DFT results

Crystal, Space group, Method, Result
orthorhombic Zr2Si3Te, "Cmcm, no. 63", r2SCAN, phonon-limited electrical resistivity at room temperature in the lowest-resistivity direction 23.28 micro-ohm cm; ratio of the resistivity along the least conductive direction to that along the most conductive 10.37; ρph(77 K) from Ziman's formula with r2SCAN 3.20 micro-ohm cm; r2SCAN phonon-limited TCR at room temperature 0.403 % per K; r2SCAN Drude scattering time τ at room temperature 22.3 fs; ħω_p (r²SCAN) 2.55 eV
orthorhombic ReMoB2, "Amm2, no. 38", r2SCAN, average volume per atom 10.1 Å^3/atom
BaPr2Zn4S8, P2/m, r2SCAN, density ρ 4.09 g/cm3
rhombohedral InPt2Se3, "R-3m, no. 166", r²SCAN+rVV10, ΔEf -0.46 eV atom⁻¹
tetragonal CuZr4Si, "I422, no. 97", r2SCAN, average volume per atom 19.3 Å^3/atom
rhombohedral CoZnO2, "R-3m, no. 166", "a learned potential, at 300 K with vibrations, on a structure that the potential relaxed and DFT didn't", volume at room temperature from a machine-learned potential including vibrational effects 9.73 Å^3/atom
Sr2MgGe2, P4/mbm, r2SCAN, average volume per atom 27.6 Å^3/atom
RbAuBr4, P21/c, G₀W₀@r²SCAN (with r²SCAN's spin-orbit coupling added), calculated G0W0+SOC direct band gap 3.27 eV; calculated difference between the direct and fundamental band gaps (G0W0+SOC) 0.03 eV